Computed values

GGA-PBEsol predicts that a neutral missing I atom (v_I) in tetragonal K5PdO2I [P4/mmm, No. 123] (supercell of 36 atoms) has a net spin moment of the cell of 1 μB and a largest spin moment on one atom of 0.011 μB.

r2SCAN+rVV10 predicts that monoclinic TiPtS2Se2 [Pm, No. 6] has a lattice constant a of 5.884 Å, a lattice constant b of 3.546 Å and a lattice constant c of 5.920 Å.

PET-OMAD-S (machine-learned potential) predicts that tetragonal LaGaAl3 [I4mm, No. 107] has a lowest optical phonon at the zone centre (negative if imaginary) of 83.96 cm⁻¹.

r²SCAN predicts that a Re atom occupying a Mg lattice site (Re_Mg) (4-fold site) in orthorhombic Mg2SiO4 [Cmc21, No. 36] (1 out of 12) has a lattice constant a of 2.775 Å, a lattice constant b of 9.395 Å, a lattice constant c of 9.591 Å, a mean distance from the doped site to its 4 nearest neighbours of 2.047 Å and a change in volume per atom of 3.003 %.

DFT-LDA gives tetragonal AuAl8(001) [I4/mmm, No. 139] (6.0 Å thick film) (remark: doubtful) a density of states within about 0.2 eV of the Fermi level of 0.395 states/eV per atom.

r²SCAN gives a neutral Al vacancy in Ga4Al3Sb7 [R3] (28-atom cell, from the pure elements) a defect formation energy of 2.86 eV.

r2SCAN+rVV10 gives the (110) surface of Ti2CrRh [P4/mmm] (8.5 Å film) a work function of 4.43 eV.

r2SCAN+SOC predicts that MgZn2-type ScTc2(10-10) (9.0 Å thick film) (remark: doubtful: it includes the strain energy of another functional's geometry) has a surface energy of 2.26 J/m².

GGA-PBEsol predicts that a neutral missing Ni atom (v_Ni) in rhombohedral Pt4Ni3 [R3, No. 146] (28-atom host supercell, Pt-rich regime) has a defect formation energy of 1.17 eV.

TASK gives L11 PtCu [R-3m, No. 166] a density of states within about 0.4 eV of the Fermi level of 0.432 states/eV per atom.

vdW-DF-cx gives monoclinic Pt4Ag(100) [C2/m, No. 12] (12.2 Å thick film) a density of states within about 0.2 eV of the Fermi level of 1.590 states/eV per atom.

PET-MAD-S 1.6 (machine-learned potential) predicts that trigonal InAl3N2P2 [P3m1, No. 156] (remark: without LO-TO splitting) has a top optical phonon of 688 cm⁻¹.